compound	case	method	remark	defect level (0/-1) above EV of a-In₃GaZn₂O₈ [eV]
near-interface N_O in an a-HfO₂/a-In₃GaZn₂O₈ stack	2.6 Å into the a-In₃GaZn₂O₈ from interface 1	HISS	one site in one model; a metastable level in HSE06; the same calculation in HSE06 missed its lab check	1.83